{"compound": "GaCu4Lu", "space_group": "F-43m", "method": "r2SCAN", "cell volume per atom [Å³/atom]": 14.1}
{"compound": "Tl2SiF6", "space_group": "Fm-3m", "method": "r2SCAN", "ρ_calc [g/cm^3]": 6.08, "energy above the convex hull of competing phases [meV per atom]": -53, "cohesive energy Ec [eV/atom]": 4.44, "measured": "density 5.72 g/cm³"}